At the DD-r²SCAN level, the Si_Ga-V_As complex in zinc-blende GaAs (M_tot = 1 μ_B at q = +1, M_tot = 0 μ_B at q = 0) (remark: one charge is never the lowest (negative U); such values missed their lab check) shows a photoluminescence linewidth at 0 K for recombination of a conduction-band electron with the defect in charge state +1 of 0.20 eV.